First-principles data

1. K2Np3O8(TeO3)2 in P-1: r2SCAN+U energy of formation -2.39 eV per atom
2. La3RuBr3 in I4132: r2SCAN+rVV10 energy of formation -1.52 eV per atom